Computed values

tungsten at a Σ3 (112)[1-10] symmetrical tilt grain boundary in face-centered cubic copper, substituting for Cu, 3.19 solute atoms per nm² / DFT-r2SCAN / shortest W–Cu interatomic distance 2.53 angstrom / q_Bader(W solute) 0.56 e / extra boundary-normal displacement of the grains compared with the clean boundary (positive = expansion) 0.09 angstrom